Calculated properties

Task: estimate the rev-vdW-DF2//r²SCAN+rVV10 result for the reaction O-H* + O-InMe2* → (O)2InMe* + CH4 (later ligand exchange; following O-H* + InMe3 → O-InMe2* + CH4; the grafted In is bonded to one O and one OH of the surface) on hydroxylated rutile SnO2(110) with 4.7 terminal OH and 4.7 μ-OH per nm² (1.29 nm² slab cell) (remark: not checked against measurements; sensitive to the slab's thickness).
Answer: E_rxn to fully separated products -0.33 eV, ΔE_r to the adsorbed product state, prior to desorption -0.50 eV and desorption energy E_des (gaseous product) 0.17 eV